We ran DFT-HSE06 on Ca4LaO4N (I4/m) and found that its volume is 14.9 Å^3/atom.

We ran DFT-r2SCAN on a rhombohedral Mg2IrCu3(0001) slab (No. 166) and found that its r2SCAN energy change on adsorption of CH4 without dissociation is -0.10 eV.

We ran DD-r²SCANH with spin-orbit coupling on monoclinic In2B3N3Se3 (No. 3) and found that its calculated band gap is 3.38 eV.

We ran DFT-r2SCAN on rhombohedral CaZr20Nb6N27 (No. 166) and found that its G is 150 GPa and its elastic modulus is 378 GPa.

When a monoclinic NaAgNi2V2O8(20-1) slab (No. 11) is calculated with the study of adsorption in HSE06+D4 (starting from r²SCAN+rVV10's structures), the CO adsorption energy (HSE06+D4) is -0.67 eV.

We ran DFT-r2SCAN on K4W4O13 (Cmcm) and found that its incompressibility is 119 GPa.

We ran r²SCAN+rVV10 on the (10-1) surface of RuOsTe4 (P21/c) and found that its E_surf is 1.50 J m-2.

When trigonal Cs2Zr9Ru12Al5Sb2 (No. 156) is calculated with DFT-r2SCAN, the magnetization M is 0.00 Bohr magnetons per atom.

When Hf6Pd16Si7 (Fm-3m) is calculated with DFT-r2SCAN, the incompressibility is 195 GPa.

When Mn4Rh3Pd2Cd3 (P4/mmm) is calculated with DFT-r2SCAN, the crystallographic density Dx is 9.42 g/cm3, the energy relative to the most stable decomposition products is 30 meV per atom, the atomization energy per atom is 3.76 eV atom⁻¹ and the electronic DOS g(EF) is 0.46 per eV per atom.

We ran DFT-r2SCAN on monoclinic SrCa2GeS4 (No. 14) and found that its calculated band gap is 2.08 eV.

We ran DFT-r2SCAN on monoclinic CsSc4Se6 (No. 12) and found that its volume is 26.4 Å^3/atom.